First-principles data

When Bi on Ge's site next to a vacancy of Ge in diamond-cubic Ge (Fd-3m) (at the measured lattice, charge -2, spin 1/2, about Cs symmetry, nucleus: Ge with 4 Ge at 2.46 to 2.52 Å, 2.52 Å from the atom with the most spin, mean of 2 alike) is calculated with hybrid DFT (HSE06) (remark: probably depends on the cell's size; sensitive to the k-mesh; the isotropic part lacks core polarization), the a_iso(⁷³Ge) is -17.0 MHz and the ⁷³Ge axial hyperfine parameter b (defined by A∥ = a + 2b) is -3.07 MHz.